According to r2SCAN+rVV10 with HSE06 band edges, a Te antisite on the Se site (Te_Se) in Ba2GeTe2Se2 [P21/m] has a number of unpaired electrons (q = +1) of 1 and a number of unpaired electrons (q = 0) of 0.00.